DFT results

compound	system	method	remark	result
clean (-111)-oriented monoclinic ZrO2 surface	surface Zr atom (bonded to 6 O, and to O of the adsorbate; 1.3 Å below the adsorbate-free surface's top heavy atom) beside intact adsorbed iPrOH, surface coverage 0.75 nm⁻²	PBEsol ΔSCF on r²SCAN+rVV10 geometries	its lab check passed, but had no case like this; less sure for a transition metal in a compound	core-level Zr 3d5/2 binding-energy shift (relative to the substrate's own line) 0.03 eV
α-cristobalite SiO2(101) surface with 4.9 single silanol groups per nm²	Zr atom (in C11H24N3Zr; bonded to 3 N and 5 C, and to O of the surface) of reacted ZrCp(NMe2)3 (turned into C11H24N3Zr (with H from the slab, on O)), surface coverage 0.61 nm⁻²	r²SCAN ΔSCF on r²SCAN+rVV10 geometries	not checked against measurements; other products may be lower; less sure for a transition metal in a compound	core-level Zr 3d5/2 binding-energy shift (relative to Zr bonded to 3 N and 5 C in gaseous ZrCp(NMe2)3) 1.00 eV; initial-state part of the Zr 3d5/2 shift (relative to Zr bonded to 3 N and 5 C in gaseous ZrCp(NMe2)3) 1.49 eV; final-state (screening) part of the Zr 3d5/2 shift (relative to Zr bonded to 3 N and 5 C in gaseous ZrCp(NMe2)3) -0.49 eV
surface-hydroxylated (0001) α-Al2O3 (areal density of bridging OH = 15.3 nm⁻²)	Zr atom (in Cl2Zr; bonded to 2 Cl, and to 4 O of the surface) of the adsorbed product of the step O-H* + O-ZrCl3* → (O)2ZrCl2* + HCl (earlier: ZrCl4 binds at O-H and loses Cl as HCl), surface coverage 0.73 nm⁻²	HSE06 ΔSCF on r²SCAN+rVV10 geometries	not checked against measurements; the product may have lower forms; less sure for a transition metal in a compound	core-level Zr 3d5/2 binding-energy shift (relative to Zr bonded to 4 Cl in gaseous ZrCl4) -3.56 eV
amorphous Si3N4 with 4.3 NH2 and 4.3 NH per nm²	Zr atom (bonded to 4 N, and to N of the surface) of intact adsorbed Zr(NMe2)4, coverage 0.86 per nm²	r²SCAN ΔSCF on r²SCAN+rVV10 geometries	not checked against measurements; one small patch, and a learned potential made the glass; the surface is metastable, as it has a lower form; partly dissociated, with a bond stretched by over 18%; a bond of the surface opens; less sure for a transition metal in a compound	core-level Zr 3d5/2 binding-energy shift (relative to Zr bonded to 4 N in gaseous Zr(NMe2)4) -0.24 eV; initial-state part of the Zr 3d5/2 shift (relative to Zr bonded to 4 N in gaseous Zr(NMe2)4) 0.66 eV; final-state (screening) part of the Zr 3d5/2 shift (relative to Zr bonded to 4 N in gaseous Zr(NMe2)4) -0.90 eV
clean Cu(111) surface	Zr atom (bonded to 4 Cl, and to 5 Cu of the surface) of intact adsorbed ZrCl4, surface coverage 1.14 nm⁻²	r²SCAN ΔSCF on r²SCAN+rVV10 geometries	not checked against measurements; less sure for a transition metal in a compound	core-level Zr 3d5/2 binding-energy shift (relative to Zr bonded to 4 Cl in gaseous ZrCl4, after adding the adsorbate-free surface's work function) -3.91 eV; initial-state part of the Zr 3d5/2 shift (relative to Zr bonded to 4 Cl in gaseous ZrCl4, after adding the adsorbate-free surface's work function) -0.55 eV; final-state (screening) part of the Zr 3d5/2 shift (relative to Zr bonded to 4 Cl in gaseous ZrCl4, after adding the adsorbate-free surface's work function) -3.36 eV
bare amorphous InGaZnO4	Zr atom (in C9H17N2Zr; bonded to 2 N and 5 C, and to O of the surface) of reacted ZrCp(NMe2)3 (split into C9H17N2Zr (on O and Zn) and C2H6N (on Ga)), coverage 0.86 per nm²	HSE06 ΔSCF on r²SCAN+rVV10 geometries	not checked against measurements; one small patch, and a learned potential made the glass; other products may be lower; less sure, as electrons probably drifted into a level that the hole pulls down; less sure for a transition metal in a compound	core-level Zr 3d5/2 binding-energy shift (relative to Zr bonded to 3 N and 5 C in gaseous ZrCp(NMe2)3) 2.18 eV
Ru(0001) surface with a monolayer of hydrogen adsorbed at fcc hollow sites	Zr atom (in C11H24N3Zr, which has no bond to the surface; bonded to 3 N and 5 C) of reacted ZrCp(NMe2)3 (turned into C11H24N3Zr (with H from the slab, with no bond to the surface)), surface coverage 0.99 nm⁻²	PBEsol ΔSCF on r²SCAN+rVV10 geometries	not checked against measurements; other products may be lower; a charge-transfer final state, so the main line may lie higher; less sure for a transition metal in a compound	core-level Zr 3d5/2 binding-energy shift (relative to Zr bonded to 3 N and 5 C in gaseous ZrCp(NMe2)3, after adding the adsorbate-free surface's work function) 0.81 eV
Mo(110) surface with a 1/2 ML (2×1) oxygen overlayer in threefold sites	Zr atom (bonded to 4 N, and to 2 O of the surface) of intact adsorbed Zr(NMe2)4, surface coverage 0.89 nm⁻²	PBEsol ΔSCF on r²SCAN+rVV10 geometries	not checked against measurements; partly dissociated, with a bond stretched by over 18%; less sure for a transition metal in a compound	core-level Zr 3d5/2 binding-energy shift (relative to Zr bonded to 4 N in gaseous Zr(NMe2)4, after adding the adsorbate-free surface's work function) 0.73 eV